DFT results

Compound, System, Method, Remark, log10 of the uptake selectivity for Mo(110) over Si3N4 (ratio of rates) at 150 °C, log10 of the uptake selectivity for Mo(110) over Si3N4 (ratio of rates) at 250 °C, log10 of the uptake selectivity for Mo(110) over Si3N4 (ratio of rates) at 350 °C
bare Mo(110) surface versus an amorphous Si3N4 surface with 4.3 NH2 per nm² and 4.3 NH per nm², "initial uptake of Mo(CO)6 after the inhibitor methanesulfonic acid (100 Pa; a full layer wherever it stays), under 10 Pa of precursor", transition-state theory on rev-vdW-DF2//r2SCAN+rVV10 (no better than guessing on published processes), "this method missed its lab check on sticking probabilities; first steps on ideal surfaces, not a film's selectivity; one patch of a glass that a learned potential made; the slab has a lower form; this approach missed its lab check on selectivity; uptake on Mo(110) may be too low; uptake on Si3N4 may be too high", -5.0, -4.8, -4.7